First-principles data

r2SCAN predicts that Ge4InN7Sr(10-11) (P63mc, #186) (remark: may be polar) has a surface energy γ of 1.9 J m⁻². r2SCAN gives Ca2O4Ti(111) (Pbca, #61) a surface energy γ of 1.1 J m⁻². r2SCAN gives Cr2Si(321) (I4/mcm, #140) a surface energy γ of 1.9 J m⁻². r2SCAN predicts that the (111) surface of Li4BaSrCaSi2N6 (C2) has a surface energy γ of 0.9 J m⁻². r2SCAN+rVV10 predicts that MgN2W(0001) (P63/mmc, #194) (remark: may be polar) has a surface energy γ of 4.0 J m⁻². PBEsol gives CaIrSi(102) (Pnma, #62) a surface energy γ of 1.2 J m⁻². r2SCAN+rVV10 gives HfHg2Pd2(001) (P4/nmm, #129) a surface energy γ of 0.6 J m⁻². r2SCAN+rVV10 gives GeS35W18(10-12) (P3m1, #156) (remark: may be polar) a surface energy γ of 1.1 J m⁻². r2SCAN predicts that cadmium titanate(121) (Pnma, #62) has a surface energy γ of 1.1 J m⁻². r2SCAN gives the (11-21) surface of NbAs (P-6m2) a surface energy γ of 2.1 J m⁻². r2SCAN gives Ga3KO5(100) (Pna21, #33) a surface energy γ of 0.8 J m⁻². r2SCAN predicts that the (110) surface of Ti2Mo2Ru (I4/mmm) has a surface energy γ of 2.7 J m⁻². PBEsol gives BBe2N4P(110) (I-4, #82) (remark: may be polar) a surface energy γ of 2.9 J m⁻². PBEsol gives AlPtSn(331) (F-43m, #216) a surface energy γ of 1.1 J m⁻². r2SCAN gives AcS4Y2(131) (Cmcm, #63) a surface energy γ of 0.8 J m⁻². r2SCAN+U+rVV10 predicts that Cu7La10O22(010) (Cmmm, #65) has a surface energy γ of 0.6 J m⁻².